DFT results

Task: estimate the vdW-DF2 result for Ti2Pt2Au2InAl (#115).
Answer: DOS near EF (about ±0.2 eV) 0.659 states/eV per atom

Task: estimate the HSE06 result for Ba3LaN4 (#139).
Answer: DOS near EF (about ±0.2 eV) 0.325 states/eV per atom